Computed values

Calculations on a shorted capacitor of polar (Pca21) Hf0.5Zr0.5O2 (001) on Ti-ended TiN(111) and under Al(111) (8 cation planes thick, ordered alloy, rock-salt TiN and fcc Al strained to fit the film, abrupt single-domain model, polarization counted from cubic fluorite) with PBEsol with a finer k-mesh on r2SCAN+rVV10 geometries (remark: not checked against measurements; the top electrode is strained by up to 6.9%; an electrode reconstructed) yield an energy difference between the polarities (polarized up minus down) of -0.34 J/m².
With spin-polarized r2SCAN+rVV10 on geometries relaxed without spin, we obtain for a shorted capacitor of polar (Pca21) HfO2 (001) between Ti-ended TiN(111) electrodes (8 cation planes thick, rock-salt TiN strained to fit the film, abrupt single-domain model, polarization counted from cubic fluorite, with 1/2 F added for each outermost cation at its top interface) (remark: not checked against measurements) an energy difference between the polarities (polarized up minus down) of -0.21 J/m².
Calculations on FE Hf0.5Zr0.5O2(111) (Pca2_1) between (111)-oriented platinum plates with no voltage across them (6 cation planes thick, ordered alloy, fcc Pt strained to fit the film, abrupt single-domain model, polarization counted from cubic fluorite, with 1/2 H added for each outermost cation at its top interface) with PBEsol with a finer k-mesh on r2SCAN+rVV10 geometries (remark: not checked against measurements; an electrode reconstructed) yield an energy difference between the polarities (polarized up minus down) of 0.11 J/m².
With PBEsol with a finer k-mesh on r2SCAN+rVV10 geometries, we obtain for a shorted capacitor of tetragonal (P4mm) BaTiO3 (001) between Pt(001) electrodes (17 cation planes thick, ending in BaO, fcc Pt strained to fit the film, abrupt single-domain model, with Sr in place of all the outermost cations at its top interface) (remark: not checked against measurements) an energy difference between the polarities (polarized up minus down) of 0.39 J/m².